DFT results

Task: estimate the G0W0 with spin-orbit coupling result for the yttrium scandium nitride YSc2N3 in Immm, no. 71.
Answer: calculated E_gap 1.13 eV

Task: estimate the r2SCANh result for YCrO4 in I41/amd.
Answer: calculated E_gap 1.51 eV